Calculated properties

| formula | case | theory | remark | result |
|---|---|---|---|---|
| gas-phase reaction Hf(CH3)2Cp2 + cyclo[OSiH2OSiH2OSiH2] → Hf(OSiH2OSiH2OSiH2CH3)(CH3)Cp2 | second reactant: a molecular model of a siloxane ring of three Si; surface modeled: silica | transition-state theory with Eckart tunneling on PBE0-D3(BJ)//ωB97X-D3(BJ) | not checked against measurements | log10(k∞/cm³ molecule⁻¹ s⁻¹) at 100 °C -27.9; log10(k∞/cm³ molecule⁻¹ s⁻¹) at 200 °C -25.7; log10(k∞/cm³ molecule⁻¹ s⁻¹) at 300 °C -24.2; log10(k∞/cm³ molecule⁻¹ s⁻¹) at 400 °C -23.1 |
| gas-phase reaction of RhCl(CO) with HI giving the oxidative-addition product RhHClI(CO) | - | transition-state theory with Eckart tunneling on r2SCAN-D4//ωB97X-D3(BJ) | the same calculation in ωB97M-V missed its lab check on rates; needs a change of spin, so may be far slower; overstated, as the saddle lies below the reactants; may be far slower at low pressure | log10 k (k in cm³ molecule⁻¹ s⁻¹, 100 °C, singlet path, high-pressure limit) -9.6; log10 k (k in cm³ molecule⁻¹ s⁻¹, 200 °C, singlet path, high-pressure limit) -9.5; log10 k (k in cm³ molecule⁻¹ s⁻¹, 300 °C, singlet path, high-pressure limit) -9.5; log10 k (k in cm³ molecule⁻¹ s⁻¹, 400 °C, singlet path, high-pressure limit) -9.5 |
| gas-phase reaction TaF5 + N2H4 → Ta(NH2NH)F4 + HF | - | transition-state theory with Eckart tunneling on CCSD(T)//ωB97X-D3(BJ) | the same calculation in ωB97M-V missed its lab check on rates; the pair may be trapped as a complex; its basis overbinds saddles with such heavy atoms, so the barrier is probably too low | log10(k∞/cm³ molecule⁻¹ s⁻¹) at 100 °C -17.0; log10(k∞/cm³ molecule⁻¹ s⁻¹) at 200 °C -16.4; log10(k∞/cm³ molecule⁻¹ s⁻¹) at 300 °C -16.0; log10(k∞/cm³ molecule⁻¹ s⁻¹) at 400 °C -15.7 |
| gas-phase ligand exchange SiH3N(CH3)2 + AlH3 → SiH4 + AlH2(N(CH3)2) | - | transition-state theory with Eckart tunneling on r2SCAN-D4//ωB97X-D3(BJ) | not checked against measurements; overstated, as the saddle lies below the reactants | log10(k∞/cm³ molecule⁻¹ s⁻¹) at 100 °C -9.3; log10(k∞/cm³ molecule⁻¹ s⁻¹) at 200 °C -9.4; log10(k∞/cm³ molecule⁻¹ s⁻¹) at 300 °C -9.8; log10(k∞/cm³ molecule⁻¹ s⁻¹) at 400 °C -10.3 |
| gas-phase reaction between BCl3 and CH3 yielding BCl2 and CH3Cl by abstraction | - | transition-state theory with Eckart tunneling on PW6B95-D3(BJ)//ωB97X-D3(BJ) | - | log10(k∞/cm³ molecule⁻¹ s⁻¹) at 100 °C -31.4; log10(k∞/cm³ molecule⁻¹ s⁻¹) at 200 °C -27.4; log10(k∞/cm³ molecule⁻¹ s⁻¹) at 300 °C -24.8; log10(k∞/cm³ molecule⁻¹ s⁻¹) at 400 °C -23.0 |
| gas-phase silylation SiHCl3 + SiHCl3 → Si2Cl6 + H2 | - | transition-state theory with Eckart tunneling on PW6B95-D3(BJ)//ωB97X-D3(BJ) | not checked against measurements | log10(k∞/cm³ molecule⁻¹ s⁻¹) at 100 °C -53.8; log10(k∞/cm³ molecule⁻¹ s⁻¹) at 200 °C -45.7; log10(k∞/cm³ molecule⁻¹ s⁻¹) at 300 °C -40.3; log10(k∞/cm³ molecule⁻¹ s⁻¹) at 400 °C -36.5 |
| the gas-phase insertion Zn(CH3)2 + SiF2 → Zn(SiF2CH3)(CH3) | - | transition-state theory with Eckart tunneling on CCSD(T)//ωB97X-D3(BJ) | the same calculation in ωB97M-V missed its lab check on rates; may be far slower at low pressure; its basis overbinds saddles with such heavy atoms, so the barrier is probably too low | log10(k∞/cm³ molecule⁻¹ s⁻¹) at 100 °C -14.5; log10(k∞/cm³ molecule⁻¹ s⁻¹) at 200 °C -14.4; log10(k∞/cm³ molecule⁻¹ s⁻¹) at 300 °C -14.3; log10(k∞/cm³ molecule⁻¹ s⁻¹) at 400 °C -14.2 |
| the gas-phase reaction Ti(N(CH3)2)4 + C6H5OH → Ti(OC6H5)(N(CH3)2)3 + HN(CH3)2 | second reactant: a molecular model of a phenolic hydroxyl; surface modeled: an oxidised carbon mask, or a resist | transition-state theory with Eckart tunneling on r2SCAN-D4//ωB97X-D3(BJ) | not checked against measurements; overstated, as the saddle lies below the reactants | log10(k∞/cm³ molecule⁻¹ s⁻¹) at 100 °C -12.8; log10(k∞/cm³ molecule⁻¹ s⁻¹) at 200 °C -13.5; log10(k∞/cm³ molecule⁻¹ s⁻¹) at 300 °C -14.0; log10(k∞/cm³ molecule⁻¹ s⁻¹) at 400 °C -14.3 |
| abstraction reaction ReCl5 + H → ReCl4 + HCl in the gas phase | - | transition-state theory with Eckart tunneling on PBE0-D3(BJ)//ωB97X-D3(BJ) | not checked against measurements; strong spin-orbit coupling is left out | log10(k∞/cm³ molecule⁻¹ s⁻¹) at 100 °C -11.2; log10(k∞/cm³ molecule⁻¹ s⁻¹) at 200 °C -11.1; log10(k∞/cm³ molecule⁻¹ s⁻¹) at 300 °C -10.9; log10(k∞/cm³ molecule⁻¹ s⁻¹) at 400 °C -10.8 |
| gas-phase oxidative addition NbCp(CO)3 + Si2H6 → Nb(SiH3)2Cp(CO)3 | - | transition-state theory with Eckart tunneling on r2SCAN-D4//ωB97X-D3(BJ) | the same calculation in ωB97M-V missed its lab check on rates; overstated, as the saddle lies below the reactants; may be far slower at low pressure | log10(k∞/cm³ molecule⁻¹ s⁻¹) at 100 °C -12.6; log10(k∞/cm³ molecule⁻¹ s⁻¹) at 200 °C -13.1; log10(k∞/cm³ molecule⁻¹ s⁻¹) at 300 °C -13.5; log10(k∞/cm³ molecule⁻¹ s⁻¹) at 400 °C -13.7 |
| gas-phase reaction Hf(CH3O)3Cp + Si(OH)(NH2)3 → Hf(OSi(NH2)3)(CH3O)2Cp + CH3OH | second reactant: a molecular model of a silanol on nitride; surface modeled: silicon nitride | transition-state theory with Eckart tunneling on r2SCAN-D4//ωB97X-D3(BJ) | not checked against measurements; overstated, as the saddle lies below the reactants | log10(k∞/cm³ molecule⁻¹ s⁻¹) at 100 °C -12.6; log10(k∞/cm³ molecule⁻¹ s⁻¹) at 200 °C -13.6; log10(k∞/cm³ molecule⁻¹ s⁻¹) at 300 °C -14.2; log10(k∞/cm³ molecule⁻¹ s⁻¹) at 400 °C -14.6 |
| gas-phase reaction between MoO2F2 and CH3 yielding MoO2F and CH3F by abstraction | - | transition-state theory with Eckart tunneling on PBE0-D3(BJ)//ωB97X-D3(BJ) | not checked against measurements | log10(k∞/cm³ molecule⁻¹ s⁻¹) at 100 °C -25.7; log10(k∞/cm³ molecule⁻¹ s⁻¹) at 200 °C -23.0; log10(k∞/cm³ molecule⁻¹ s⁻¹) at 300 °C -21.2; log10(k∞/cm³ molecule⁻¹ s⁻¹) at 400 °C -19.9 |
| gas-phase reaction Ru(chd)(CO)2 + Si(OH)2(OSiH3)2 → RuH(OSi(OH)(OSiH3)2)(chd)(CO)2 | second reactant: a molecular model of a geminal silanol; surface modeled: silica; chd: 1,3-cyclohexadiene | transition-state theory with Eckart tunneling on PBE0-D3(BJ)//ωB97X-D3(BJ) | not checked against measurements | log10(k∞/cm³ molecule⁻¹ s⁻¹) at 100 °C -26.5; log10(k∞/cm³ molecule⁻¹ s⁻¹) at 200 °C -24.7; log10(k∞/cm³ molecule⁻¹ s⁻¹) at 300 °C -23.4; log10(k∞/cm³ molecule⁻¹ s⁻¹) at 400 °C -22.4 |
| gas-phase abstraction Si(CH3)3(N(CH3)2) + H → Si(CH3)3(N(CH2)(CH3)) + H2 | - | transition-state theory with Eckart tunneling on ωB97M-V//ωB97X-D3(BJ) | - | log10(k∞/cm³ molecule⁻¹ s⁻¹) at 100 °C -12.4; log10(k∞/cm³ molecule⁻¹ s⁻¹) at 200 °C -12.0; log10(k∞/cm³ molecule⁻¹ s⁻¹) at 300 °C -11.8; log10(k∞/cm³ molecule⁻¹ s⁻¹) at 400 °C -11.5 |
| gas-phase reaction MoCl5 + cyclo[CH2SiH2CH2SiH2] → Mo(CH2SiH2CH2SiH2Cl)Cl4 | second reactant: a molecular model of a carbosilane ring of two Si; surface modeled: a low-k organosilicate | transition-state theory with Eckart tunneling on r2SCAN-D4//ωB97X-D3(BJ) (ωB97X-V for some structures) | not checked against measurements | log10(k∞/cm³ molecule⁻¹ s⁻¹) at 100 °C -27.3; log10(k∞/cm³ molecule⁻¹ s⁻¹) at 200 °C -24.8; log10(k∞/cm³ molecule⁻¹ s⁻¹) at 300 °C -23.1; log10(k∞/cm³ molecule⁻¹ s⁻¹) at 400 °C -21.9 |
| the gas-phase protolysis MoF6 + HI → MoF5I + HF | - | transition-state theory with Eckart tunneling on PBE0-D3(BJ)//ωB97X-D3(BJ) | the same calculation in ωB97M-V missed its lab check on rates | log10(k∞/cm³ molecule⁻¹ s⁻¹) at 100 °C -26.2; log10(k∞/cm³ molecule⁻¹ s⁻¹) at 200 °C -23.4; log10(k∞/cm³ molecule⁻¹ s⁻¹) at 300 °C -21.5; log10(k∞/cm³ molecule⁻¹ s⁻¹) at 400 °C -20.1 |
| the gas-phase protolysis Al(CH3)2Cl + HCOOH → Al(HCOO)(CH3)2 + HCl | - | transition-state theory with Eckart tunneling on CCSD(T)//ωB97X-D3(BJ) | the same calculation in ωB97M-V missed its lab check on rates; overstated, as the saddle lies below the reactants | log10(k∞/cm³ molecule⁻¹ s⁻¹) at 100 °C -12.4; log10(k∞/cm³ molecule⁻¹ s⁻¹) at 200 °C -12.8; log10(k∞/cm³ molecule⁻¹ s⁻¹) at 300 °C -12.9; log10(k∞/cm³ molecule⁻¹ s⁻¹) at 400 °C -13.0 |
| gas-phase abstraction WH2Cp2 + CH3 → WHCp2 + CH4 | - | transition-state theory with Eckart tunneling on PBE0-D3(BJ)//ωB97X-D3(BJ) | not checked against measurements; strong spin-orbit coupling is left out | log10(k∞/cm³ molecule⁻¹ s⁻¹) at 100 °C -12.7; log10(k∞/cm³ molecule⁻¹ s⁻¹) at 200 °C -12.6; log10(k∞/cm³ molecule⁻¹ s⁻¹) at 300 °C -12.4; log10(k∞/cm³ molecule⁻¹ s⁻¹) at 400 °C -12.3 |
| the gas-phase oxidative addition Ru(C2H5)Cp(CO) + HI → RuH(C2H5)CpI(CO) | - | transition-state theory with Eckart tunneling on r2SCAN-D4//ωB97X-D3(BJ) | the same calculation in ωB97M-V missed its lab check on rates; may be far slower at low pressure | log10(k∞/cm³ molecule⁻¹ s⁻¹) at 100 °C -15.3; log10(k∞/cm³ molecule⁻¹ s⁻¹) at 200 °C -14.8; log10(k∞/cm³ molecule⁻¹ s⁻¹) at 300 °C -14.5; log10(k∞/cm³ molecule⁻¹ s⁻¹) at 400 °C -14.2 |
| MoO2Br2 + SiF2 → MoO2(SiBrF2)Br (insertion, gas phase) | - | transition-state theory with Eckart tunneling on r2SCAN-D4//ωB97X-D3(BJ) | the same calculation in ωB97M-V missed its lab check on rates; a lower saddle may exist; part of the path wasn't followed, so the barrier may be higher; may be far slower at low pressure | log10(k∞/cm³ molecule⁻¹ s⁻¹) at 100 °C -14.4; log10(k∞/cm³ molecule⁻¹ s⁻¹) at 200 °C -14.4; log10(k∞/cm³ molecule⁻¹ s⁻¹) at 300 °C -14.4; log10(k∞/cm³ molecule⁻¹ s⁻¹) at 400 °C -14.4 |
| gas-phase ligand exchange Ru(C2H5)Cp(CO)2 + AlH3 → RuH(C2H5)(CO)2 + AlH2Cp | - | transition-state theory with Eckart tunneling on ωB97M-V//ωB97X-D3(BJ) | not checked against measurements | log10(k∞/cm³ molecule⁻¹ s⁻¹) at 100 °C -21.6; log10(k∞/cm³ molecule⁻¹ s⁻¹) at 200 °C -19.6; log10(k∞/cm³ molecule⁻¹ s⁻¹) at 300 °C -18.6; log10(k∞/cm³ molecule⁻¹ s⁻¹) at 400 °C -17.8 |
| reaction ZrCl4(g) + SiH3N(CH3)2(g) → Zr(N(CH3)2)Cl3(g) + SiH3Cl(g) (ligand exchange) | - | transition-state theory with Eckart tunneling on PBE0-D3(BJ)//ωB97X-D3(BJ) | not checked against measurements | log10(k∞/cm³ molecule⁻¹ s⁻¹) at 100 °C -18.7; log10(k∞/cm³ molecule⁻¹ s⁻¹) at 200 °C -18.0; log10(k∞/cm³ molecule⁻¹ s⁻¹) at 300 °C -17.5; log10(k∞/cm³ molecule⁻¹ s⁻¹) at 400 °C -17.1 |
| gas-phase reaction HfCl4 + B(OH)(OSiH3)2 → Hf(OB(OSiH3)2)Cl3 + HCl | second reactant: a molecular model of boron's hydroxyl; surface modeled: silica | transition-state theory with Eckart tunneling on PBE0-D3(BJ)//ωB97X-D3(BJ) | not checked against measurements; another of the model's groups binds in the highest saddle, which may lie too low | log10(k∞/cm³ molecule⁻¹ s⁻¹) at 100 °C -15.7; log10(k∞/cm³ molecule⁻¹ s⁻¹) at 200 °C -15.7; log10(k∞/cm³ molecule⁻¹ s⁻¹) at 300 °C -15.6; log10(k∞/cm³ molecule⁻¹ s⁻¹) at 400 °C -15.5 |
| gas-phase reaction SiCl4 + HCOOH → SiCl3OCHO + HCl | - | transition-state theory with Eckart tunneling on r2SCAN-D4//ωB97X-D3(BJ) | the same calculation in ωB97M-V missed its lab check on rates | log10(k∞/cm³ molecule⁻¹ s⁻¹) at 100 °C -24.0; log10(k∞/cm³ molecule⁻¹ s⁻¹) at 200 °C -22.0; log10(k∞/cm³ molecule⁻¹ s⁻¹) at 300 °C -20.7; log10(k∞/cm³ molecule⁻¹ s⁻¹) at 400 °C -19.7 |